Within PBEsol on HSE06 geometries, the complex formed by an interstitial H atom and a substitutional Mg impurity at the Ti site in anatase titanium dioxide (charge 0, spin 1/2, about Cs symmetry, nucleus: Mg with 6 O at 2.04 to 2.18 Å, part of the defect, 2.18 Å from the atom with the most spin) (remark: this charge is never the stable one; the isotropic part lacks core polarization) is found to have an isotropic ²⁵Mg hyperfine coupling a of 1.47 MHz and an axial ²⁵Mg hyperfine coupling b (A∥ = a + 2b) of -0.22 MHz.

Within r²SCAN with a full core hole, an O atom (neighbours Ga at 1.95 Å (which has 4 O), In at 2.15 Å (5 O), In at 2.16 Å (5 O), In at 2.62 Å (6 O)) in a-InGaZnO₄ (low density, 4.75 g/cc) (quenched sample no. 5, free of defects, convolved with a 1 eV broadening function, energies calibrated on the observed peak of ZnO) (remark: not checked against measurements; a learned potential made the glass) is found to have a peak cross-section of the O K-edge absorption (1st of 2 peaks) of 1.35 Mb and a peak cross-section of the O K-edge absorption (2nd of 2 peaks) of 0.58 Mb.